Calculated properties

DFT (r2SCAN) predicts that GaZn2AgTe4 [I-42m] has a bulk modulus B0 of 48 GPa.
DFT (r2SCAN) predicts that Al2GaCo [Cmcm] has a mean atomic volume of 13.8 Å3/atom.
DFT (r2SCAN) gives Cu2SiO3 [Cmc21] a calculated lowest direct bandgap of 1.64 eV.
DFT (r2SCAN) predicts that a Co4MgLa(110) slab [F-43m] has a surface energy σ of 1.07 J m⁻².
DFT (PBEsol) gives Ti5Ge3 [I4/mcm] a bulk modulus B0 of 144 GPa.
DFT (r2SCAN) gives the (213) surface of HfN2 [I4/mcm] an electron work function of 2.57 eV.
hybrid DFT (HSE06) gives CrGaO3 [R3c] a calculated bandgap of 4.44 eV.
DFT (r2SCAN) gives a HfK2O3(110) slab [Cmcm] a surface energy σ of 0.42 J m⁻².
a search for surface states (r2SCAN) gives IrSiS [P21/c] a calculated total extent of surface states into the band gap of 0.36 eV, a calculated extent of occupied surface states into the band gap of 0.00 eV and a calculated band gap narrowing due to unoccupied surface states of 0.36 eV.
DFT (r2SCAN) predicts that AuPdY3 [Pmc21] has a crystal density of 7.64 g/cm3, a cohesive energy Ec of 4.72 eV per atom and a N(EF) of 0.991 per eV per atom.
DFT (r2SCAN) predicts that Lu2Ge2O7 [P41212] has a calculated lowest direct bandgap of 4.41 eV.
r2SCAN+rVV10 gives In17N12 [P-4m2] a mean atomic volume of 17.5 Å3/atom.
hybrid DFT (HSE06) gives Sc3Li2RbO6 [P63/mmc] a calculated lowest direct bandgap of 5.99 eV.
DFT (r2SCAN) gives Zr2LuAs3 [P-3m1] an E_f of -1.42 eV per atom.
r2SCAN+rVV10 gives Cs10Si4Te3 [P-42m] a mean atomic volume of 46.8 Å3/atom.
DFT (r2SCAN) gives CaMg2Zr3N6 [Fddd] a mean atomic volume of 12.0 Å3/atom.
r2SCAN+U gives Mo4Ag12O17 [R-3m] a crystal density of 6.57 g/cm3 and a signed distance to the hull of all other phases (positive above) of 27 meV per atom.
DFT (r2SCAN) predicts that TcIn14MgO24 [P1] has a mean atomic volume of 12.9 Å3/atom.
G0W0@r2SCAN gives GeSi11C12 [P3m1] a calculated G0W0 band gap of 2.61 eV.
DFT (r2SCAN) gives GaCo2Ge2 [P-3m1] a rigidity modulus of 65.5 GPa and an elastic modulus (E) of 172 GPa.
r2SCAN+rVV10 gives GaCH3Te [C2] a magnetic moment of 0.00 μ_B/atom.
DFT (r2SCAN) predicts that AlCo3Si5 [Imm2] has a magnetic moment of 0.00 μ_B/atom.
RPA, on RPBE's structures gives a Cu2SrO4(001) slab [I41/a] (sites: 1) (remark: relaxed again to a volume 8% larger than its try's) a ΔE_ads of OH at the RPA level of 1.39 eV.
r2SCAN+rVV10 gives BeHg3Te4 [P-43m] a bulk modulus B0 of 47 GPa.